DFT results

m-ZrO2, La_Zr-H_i, charge +1, spin 1/2, about C1 symmetry, nucleus: Zr with 7 O at 2.03 to 2.32 Å, 3.95 Å from the atom with the most spin by HSE06 (remark: a lower, rearranged state exists; the isotropic part lacks core polarization) → Zr-91 spin-dipolar hyperfine constant A_dip (A∥ = A_iso + 2A_dip) -3.99 MHz
HfZrO4 (Pc, monoclinic), Sr_Hf-Vac_O, polar orthorhombic phase, Hf and Zr in alternate (001) planes, charge -1, spin 1/2, on the O site with 2 Hf and 1 Zr at a mean 2.11 Å, about C1 symmetry, nucleus: Zr with 6 O at 2.03 to 2.24 Å, with the most spin by HSE06 (remark: the isotropic part lacks core polarization) → Zr-91 spin-dipolar hyperfine constant A_dip (A∥ = A_iso + 2A_dip) -14.9 MHz